{"compound": "SrMgHfPt2", "space_group": "I-4m2, #119", "system": "palladium incorporated on the platinum sublattice (Pd_{Pt}), 1 in 10", "method": "PET-OMat-S (machine-learned potential)", "energy of substitution [eV]": 0.83}
{"compound": "niobium diselenide (NbSe2)", "space_group": "P63/mmc, #194", "system": "sodium incorporated on the niobium sublattice (Na_{Nb}) (site 2 of 2), 1 in 12", "method": "MACE-MPA-0 (machine-learned potential)", "remark": "doubtful: it includes the strain energy of another functional's geometry", "energy of substitution [eV]": 2.14}
{"compound": "InGa3P3Sb", "space_group": "Pmm2, #25", "system": "tin incorporated on the antimony sublattice (Sn_{Sb}), 1 in 4", "method": "r²SCAN+D3(BJ)+SOC", "remark": "doubtful: it includes the strain energy of another functional's geometry", "energy of substitution [eV]": 0.46}
{"compound": "MgIrCuAl", "space_group": "F-43m, #216", "system": "palladium incorporated on the iridium sublattice (Pd_{Ir}), 1 in 8", "method": "SevenNet-l3i5 (machine-learned potential)", "energy of substitution [eV]": -0.24}
{"compound": "WSTe", "space_group": "F-43m, #216", "system": "arsenic incorporated on the sulfur sublattice (As_{S}), 1 in 16", "method": "r²SCAN+D3(BJ)-ATM", "remark": "doubtful: the cells may differ in a second way, such as a distortion that only some of them made, so their differences needn't come from the stated change", "energy of substitution [eV]": 1.36}
{"compound": "CsTi5Se8", "space_group": "C2/m", "system": "Br substituting for Se (site 3 of 4), 1 in 16", "method": "PBEsol", "energy of substitution [eV]": 0.06}
{"compound": "Cs2TaClBr5", "space_group": "I4mm, #107", "system": "tellurium incorporated on the chlorine sublattice (Te_{Cl}), 1 in 4", "method": "r2SCAN", "energy of substitution [eV]": 1.48}
{"compound": "Y2HfN3", "space_group": "I4/mmm, #139", "system": "lanthanum incorporated on the yttrium sublattice (La_{Y}), 1 in 10", "method": "PBEsol", "energy of substitution [eV]": 1.69}
{"compound": "Ca6Pd5", "space_group": "C2/m, #12", "system": "platinum incorporated on the palladium sublattice (Pt_{Pd}) (site 1 of 3), 1 in 15", "method": "MACE-MPA-0 (machine-learned potential)", "energy of substitution [eV]": -0.57}
{"compound": "CaZn2Si2", "space_group": "I4/mmm, #139", "system": "aluminum incorporated on the silicon sublattice (Al_{Si}), 1 in 10", "method": "BEEF-vdW", "remark": "doubtful: it includes the strain energy of another functional's geometry", "energy of substitution [eV]": -0.05}
{"compound": "BaZrO3", "space_group": "Imma", "system": "Bi substituting for Zr, 1 in 8", "method": "MACE-MPA-0 (machine-learned potential)", "energy of substitution [eV]": 7.34}
{"compound": "Sr2Pt4GaAl3", "space_group": "C222, #21", "system": "barium incorporated on the strontium sublattice (Ba_{Sr}), 1 in 6", "method": "HSE06", "remark": "doubtful: it includes the strain energy of another functional's geometry", "energy of substitution [eV]": 0.49}